Computed values

GdZnPO (R-3m), -0.5% uniaxial strain along [1-100] | PBEsol | calculated energy gap: 0.45 eV
Ba2SrPBi (P4/mmm) | PBE | calculated energy gap: 0.00 eV
cubic TiPbO3 (Pm-3m) | GW (G0W0 from PBE) | calculated energy gap: 2.82 eV
VZr2N3 (C2/m) | PBE | calculated energy gap: 0.00 eV